DFT results

At the r2SCAN+rVV10 level, CF4 adsorbed on Ru(0001), with a full layer of H in fcc hollows (coverage 0.99 per nm², intact) shows an E_def,surf of 0.00 eV, a deformation energy of the adsorbate of 0.00 eV, an interaction term of the adsorption energy, with adsorbate and surface in their deformed geometries of -0.22 eV, a nonlocal correlation contribution to the adsorption energy (dispersion) of -0.18 eV, a change in vibrational zero-point energy (ZPE) due to adsorption of 0.01 eV and a highest harmonic vibrational frequency of the adsorbate of 1242 1/cm. According to RPBE//rev-vdW-DF2, Co(CH3C(O)CHC(CH2)O)(acac)2 adsorbed on Si-terminated CoSi2(111) (acac: acetylacetonate) (remark: the same calculation in rev-vdW-DF2 missed its lab check; some starts fell apart, so it may be short-lived) has a formation energy w.r.t. Co(s) + CH4(g) + H2O(g) + H2(g) of 20.86 eV. At the LAK on r2SCAN geometries level, 3C-SiC (F-43m) containing 1.8×10²¹ cm⁻³ of substitutional N_Si (3.7% of the Si sublattice) (periodic array of neutral dopants, at the undoped r2SCAN lattice, site symmetry 3m, no spin-orbit coupling) (remark: not checked against measurements; the valence band edge is ill-defined) shows a computed mean energy of the majority-spin N p level in the gap (above the valence band edge) of 1.14 eV, a computed bottom of the majority-spin N p level in the gap (above the valence band edge) of 0.69 eV, a computed top of the majority-spin N p level in the gap (above the valence band edge) of 1.45 eV, a majority-spin N p gap-state occupancy of 100 % and a share on N of the majority-spin N p level in the gap of 36 %. At the HSE06 on r2SCAN geometries level, Ta-doped β-Ga2O3 (C2/m, 4.17% of Ga sites substituted, 1.6×10²¹ cm⁻³) (periodic array of neutral dopants, site beside 6 O, at the undoped r2SCAN lattice, no spin-orbit coupling) (remark: not checked against measurements) shows an εF − εc for the undoped host with a jellium background at matched electron concentration of 1.434 eV. At the RPBE ΔSCF on r2SCAN+rVV10 geometries level, a Cl atom (in BCl2; bonded to B, and to Ru of the surface; one of 2 alike) of reacted BCl3 (split into BCl2 (on Ru) and Cl (on Al and Ru)) on clean RuAl(110) surface (coverage 1.00 per nm²) (remark: its lab check passed, but had no case like this; other products may be lower) shows a Cl 2p3/2 core-electron binding energy (CEBE) from EF on a scale anchored to one measured line of 199.23 eV. At the PBEsol on HSE06 geometries level, an N dangling bond (backed by two Si) (charge 0; spin moment 1 μB; 3.3 Å into the amorphous Si3N4 from the interface at the metal face (0001) of Al0.25Ga0.75N; nearest its centre are N at 0.0 Å, Si at 1.7 Å and Si at 1.7 Å) in a stack of Si3N4 on the polar faces of Al0.25Ga0.75N (remark: atoms' shifts narrowly missed their lab check; one small model of the interface) shows an initial-state shift in the 1s binding energy of one nitrogen atom caused by the defect centered 0.0 Å away of 0.35 eV, a defect-induced initial-state Si 2p binding-energy shift for one atom 1.7 Å from the defect center (lower-valued of 2 site types at that distance) of -0.16 eV, a defect-induced initial-state Si 2p binding-energy shift for one atom 1.7 Å from the defect center (higher-valued of 2 site types at that distance) of -0.08 eV, a defect-induced initial-state N 1s binding-energy shift for one atom 2.6 Å from the defect center (lower-valued of 2 site types at that distance) of 0.01 eV, a defect-induced ΔEB(N 1s) (initial state, averaged over 2 atoms 2.6 Å from the defect center, higher of 2 distinct values there) of 0.14 eV and an initial-state shift in the 2p binding energy of one silicon atom caused by the defect centered 2.8 Å away of 0.00 eV. At the r2SCAN-D4//ωB97X-D3(BJ) level, the reactant complex of the gas-phase ligand exchange TiCpCl3 + AlH3 → TiHCpCl2 + AlH2Cl (singlet) (remark: not checked against measurements) shows an enthalpy minus the summed enthalpies of the isolated reactants, all at 298 K of -49.7 kJ/mol. At the ωB97M-V//ωB97X-D3(BJ) level, e + SnF4(C2H4) → F + SnF3(C2H4)+ + 2e (dissociative ionization, gas phase) (remark: not checked against measurements) shows a thermodynamic threshold energy at 0 K of 12.65 eV. According to r2SCAN+rVV10, Lu/Ta-codoped HfO2 in the antipolar Pbca phase, 6.25 cation% Lu and 6.25 cation% Ta (stress-free, one quasi-random Hf28Lu2Ta2O64 cell) has a mean qB(Lu) of 2.22 e, a mean qB(Hf) of 2.73 e, a mean qB(Ta) of 3.05 e and a mean qB(O) of -1.36 e. At the DFT-r2SCAN level, orthorhombic RhSn2 (Cmce, no. 64) (r2SCAN structure, axes b < c < a) shows a ρ₀λ product along a (constant mean free path approximation) of 73.8 ×10⁻¹⁶ Ω m², a (ρ₀λ)_b, constant mean free path of 16.4 ×10⁻¹⁶ Ω m², a c-axis ρ₀λ figure of merit in the constant-mean-free-path approximation of 16.3 ×10⁻¹⁶ Ω m² and a resistivity-mean free path product ρλ in the constant-λ approximation (from the orientationally averaged conductivity) of 22.1 ×10⁻¹⁶ Ω m². At the transition-state theory on r2SCAN+rVV10 level, the reaction O-H* + InCl3 → O-InCl2* + HCl (first ligand exchange) on α-cristobalite SiO2(101) surface with 4.9 single silanol groups/nm² (1.63 nm² cell) (remark: this method missed its lab check on barriers; the products lie above the transition state) shows a log10 surface reaction rate constant (s⁻¹, from the adsorbed state, 100 °C) of 4.5, a log10 surface reaction rate constant (s⁻¹, from the adsorbed state, 200 °C) of 6.1, a log10 surface reaction rate constant (s⁻¹, from the adsorbed state, 300 °C) of 7.1 and a log10 surface reaction rate constant (s⁻¹, from the adsorbed state, 400 °C) of 7.8. According to PW6B95-D3(BJ)//ωB97X-D3(BJ), the reactant complex of the gas-phase abstraction Ti(N(CH3)2)4 + OH → Ti(CH3NCH2)(N(CH3)2)3 + H2O (doublet) (remark: not checked against measurements) has an enthalpy minus the summed enthalpies of the isolated reactants, all at 298 K of -205.5 kJ/mol.